Simulation summary

r²SCAN+rVV10 gives WN(10-10) (P-6m2)/SiC(110) (F-43m) a shortest interatomic distance across the interface of 1.46 Å and an interface dipole potential step ΔV of 0.12 eV.
HSE predicts that hydrogen in an interstitial site at the interface of a CoSi2(111) film on Si(111) with type-A orientation (1.95×10¹⁴ per cm²) (remark: the contact is strongly strained; an idealized interface; the same calculation in r2SCAN failed its lab check) has an E(interstitial in Si interior) − E(main interface site) of 1.02 eV, an interfacial interstitial energy relative to the main interface site of 0.00 eV and an energy difference, bulk interstitial in CoSi2 minus principal interface site of -0.02 eV.
r²SCAN+rVV10 gives PbCl2(100) (Pnma)/Ba2SnO4(001) (I4/mmm) an ideal work of separation (W_sep) of 0.34 J/m², a shortest interatomic distance across the interface of 2.25 Å and an interface dipole potential step ΔV of 2.60 eV.
r²SCAN+rVV10 gives PtSn2(110) (Fm-3m)/NdRhO3(100) (Pnma) (remark: this method failed a lab check: work of separation) an ideal work of separation (W_sep) of 1.30 J/m².
r²SCAN predicts that Sc3In on AlGaN2(0001) has an interfacial energy γ of -1.54 J/m².
r²SCAN with hybrid band edges gives amorphous Ga0.6Ti0.4O1.03N0.44 on GaN (remark: a learned potential made the glass; this method failed a lab check: barrier for electrons) a band offset CBM(Ga0.6Ti0.4O1.03N0.44) − CBM(GaN) of 0.783 eV.
r²SCAN with HSE06 band edges gives amorphous ZrO2 covered by crystalline Nb3AlN4, with 2 O/nm² at the interface (remark: a learned potential made the glass; doubtful) a Schottky barrier Φp of 3.952 eV.
r²SCAN+rVV10 predicts that CuAlSe2(110) (I-42d)/Ge(110) (Fd-3m) has an ideal work of adhesion of 1.52 J/m², a shortest interatomic distance across the interface of 2.31 Å and an interfacial dipole shift of -0.02 eV.
r²SCAN+rVV10 gives Sm(0001) (P63/mmc)/SrMg(100) (Pm-3m) an ideal work of separation (W_sep) of 1.63 J/m², a shortest interatomic distance across the interface of 3.13 Å and a contact potential of 0.09 eV.
r²SCAN predicts that a ScPd3 contact to SiGe(110) has an interfacial energy γ of 0.15 J/m².
r²SCAN with HSE06 band edges predicts that a MoP contact to GaN(10-10) (remark: this method failed its lab check) has a Schottky barrier Φn of 0.97 eV and a Schottky barrier Φp of 2.18 eV.
r²SCAN+rVV10 gives I-42d CuBSe2(103) on Pnnm FeP2(010) an ideal work of separation (W_sep) of 1.21 J/m², a shortest interatomic distance across the interface of 1.93 Å and an interface dipole potential step ΔV of 0.13 eV.